Calculated properties

With r2SCAN+rVV10, we obtain for rhombohedral InSbSe$_{3}$ (R-3) a mean atomic volume of 27.2 Å³ per atom.

Calculations on GeAs (P63/m) with r2SCAN yield a formation enthalpy of -0.04 eV/atom.

With r2SCAN, we obtain for cubic Nb$_{5}$Re$_{3}$ (Im-3m) a rigidity modulus of 115 GPa and a Young modulus of 299 GPa.

With HSE06, we obtain for trigonal GeSi (P-3m1) a calculated electronic band gap of 0.73 eV. Experimentally, Si0.5Ge0.5 (alloy, amorphous) has an optical gap of 1.43 eV (film, hydrogenated a-Si,Ge:H, about 50 at.% Ge, magnetron sputtered, Tauc plot).

Calculations on monoclinic Bi$_{31}$MoAs$_{16}$S$_{32}$ (Pm) with r2SCAN+rVV10 yield a rigidity modulus of 23 GPa and a Young modulus of 57 GPa.

Calculations on the (20-21) surface plane of hexagonal YRh$_{5}$ (P6/mmm) with r2SCAN yield a surface energy of 1.93 J m⁻².

With r2SCAN, we obtain for the (110) surface plane of tetragonal ThSiC$_{2}$ (I-42d) a VBM depth below vacuum of 2.90 eV.

With HSE06+D3, we obtain for CuHgTeBr (Pmma) a formation enthalpy of -0.28 eV/atom.

Calculations on the point defect V$_{N}^{0}$ in tetragonal Ti$_{7}$MoN$_{8}$ (P4/mmm) with r2SCAN yield a change in net spin moment caused by a single vacancy of 0.00 μB.

With r2SCAN+rVV10, we obtain for the (101) surface plane of tetragonal Sr$_{2}$MgHgP$_{2}$F$_{2}$ (P-4m2) a surface energy of 0.89 J m⁻².

With r2SCAN+rVV10, we obtain for LiGe10MoTe8Se4 (Cm) a formation enthalpy of -0.15 eV/atom.

With PBEsol, we obtain for the (310) surface plane of tetragonal Cr$_{4}$ZrN$_{5}$ (I4/m) a surface energy of 1.56 J m⁻².

With r2SCAN, we obtain for monoclinic Zn$_{2}$Sn$_{2}$As$_{3}$N (C2) an E$_{form}$ of the lowest-energy stoichiometric antisite pair of 0.68 eV.

With PBEsol, we obtain for AcNiC2 (Amm2) a magnetization M of 0.00 Bohr magnetons per atom.

With r2SCAN, we obtain for the (010) surface plane of orthorhombic GdAuO$_{3}$ (Pbcm) a surface energy of 0.99 J m⁻².

With the study of a defect (r2SCAN+rVV10, against HSE06's band edges, with one trapped carrier's self-interaction removed), we obtain for the point defect Be$_{Al}$ in tetragonal CdGaAlSe$_{4}$ (I-4) a defect formation energy (DFE) with E$_{F}$ at the center of the band gap, under defect-favoring growth conditions of 0.46 eV.

With r2SCAN+rVV10, we obtain for trigonal GdBi$_{11}$Ge$_{12}$Te$_{36}$ (P321) (remark: the magnetic order is undecided) a magnetization M of 0.12 Bohr magnetons per atom.

Calculations on tetragonal Sc$_{11}$Ti$_{8}$Sb$_{8}$Te$_{3}$ (I4/mmm) with PBEsol yield a mean atomic volume of 21.1 Å³ per atom.

Calculations on tetragonal Zr$_{30}$Ag$_{5}$In$_{12}$Ga (I422) with PBEsol yield a bulk modulus B of 110 GPa.

With r2SCAN+rVV10, we obtain for orthorhombic Mg$_{4}$PoSe$_{3}$ (Pmn2$_{1}$) a rigidity modulus of 15 GPa and a Young modulus of 40 GPa.

Calculations on monoclinic Zn$_{24}$S$_{23}$ (Pm) with r2SCAN yield a magnetization M of 0.00 Bohr magnetons per atom.

With r2SCAN+rVV10, we obtain for rhombohedral Bi$_{12}$Se$_{19}$ (R-3m) a mean atomic volume of 28.8 Å³ per atom.

Calculations on monoclinic KSi$_{8}$As$_{3}$ (C2/m) with r2SCAN yield a mean atomic volume of 23.6 Å³ per atom.

Calculations on the (101) surface of KCu4Se3 (P4/mmm) with r2SCAN yield a work function of 3.95 eV.